DFT results

We ran r2SCAN meta-GGA on an O atom (bonded to 4 Zn at 1.93 to 2.11 Å) in amorphous ternary oxide containing indium and zinc in a mole ratio of 1 to 1 (quenched structure 5, no defects) (remark: such values missed their lab check; a learned potential made the glass) and found that its C_Q(¹⁷O) is -3.79 MHz and its quadrupolar asymmetry parameter ηQ is 0.26.